SrY2Al2Ge2Te3 (Cm), (011) surface | r²SCAN+rVV10 | surface energy 0.70 J/m²
Al2W3N6(021) slab (Cmcm, no. 63) | r²SCAN (remark: perhaps lowered by a distortion) | surface energy 2.23 J/m²